Computed values

## VSi$_{3}$C$_{4}$ (No. 156), lattice parameters set to ZrSi$_{3}$C$_{4}$ values
HSE03 results
net moment: 0.12 μB per atom

## CuOsCa2O6 (Fm-3m)
r²SCAN results
net moment: 0.33 μB per atom

## Pb$_{2}$FeNbO$_{6}$ (No. 123), (100)-plane biaxial strain: +1.5%
LDA (VWN) results
net moment: 0.34 μB per atom

## Fe2GeO4 (Fd-3m)
GGA-PBE results
net moment: 1.14 μB per atom

## Fe$_{2}$BiSb$_{2}$O$_{7}$ (No. 4)
PBE+U results
net moment: 0.08 μB per atom

## Hf2TiVN4 (P2/m), -2.4% biaxial strain in the (001) plane
GGA-PBE results
net moment: 0.00 μB per atom

## Co$_{3}$SeSi$_{2}$S (No. 160)
r²SCAN results
net moment: 0.14 μB per atom

## NiCl$_{2}$ (nickel chloride), 2D slab, under an in-plane biaxial strain of +2.4%
HSE results
net moment: 0.67 μB per atom

## MnPS$_{3}$ (manganese phosphorus trisulfide) (No. 12), -4.5% uniaxial deformation along [100], cell otherwise fixed
DFT-LDA results
net moment: 0.00 μB per atom

## KCrAs$_{2}$S$_{7}$ (No. 5), (001)-plane biaxial strain: +0.8%
GGA-PBEsol results
net moment: 0.27 μB per atom

## RePtSb (No. 216), lattice parameters set to MnPtSb values
GGA-PBEsol results
net moment: 0.45 μB per atom

## MoCo2Al (Fm-3m), +3% uniaxial strain along [001]
DFT-LDA results
net moment: 0.40 μB per atom